(001)-oriented tetragonal Ti-Ni-Ag compound Ti2NiAg2 surface (space group I4/mmm, tetragonal) / r2SCAN / electron work function: 3.7 eV
(101)-oriented monoclinic LiMg2CdAlS5 surface (space group C2, monoclinic) / r2SCAN+rVV10 / ionisation energy: 6.5 eV
Ta8Pt2C7 (space group P4/mmm) / r2SCAN / bulk modulus: 301 GPa
monoclinic Ca2LaSbO6 (space group P21/c, monoclinic) / r2SCANh / calculated minimum direct band gap: 5.65 eV / crystal density: 5.21 g/cm3 / decomposition energy (negative if stable): 66 meV per atom
AgPt2SeS2 (space group C2/m) / r2SCAN+rVV10 / crystal density: 9.35 g/cm3 / decomposition energy (negative if stable): 12 meV per atom / cohesive energy (E_coh): 4.43 eV atom⁻¹
trigonal scandium zirconium nitride (Sc5ZrN4) (space group P-3m1, trigonal), (10-12) facet / r2SCAN+rVV10 / γ_surf: 1.8 J m-2
Pt14CuGe (space group P-1), (100) surface / r2SCAN / γ_surf: 1.6 J m-2
Na2TeO4 (space group Pbcn) / revTPSS / net magnetization: 0.0 μB per atom